Simulation summary

MgSnGe2Sb4 (space group Cm, no. 8), -1.5% uniaxial strain parallel to [010]; PBE; density of states within about 0.2 eV of the Fermi energy 0.372 states/eV per atom; uniaxial stress (+ tensile, − compressive) -1.496 GPa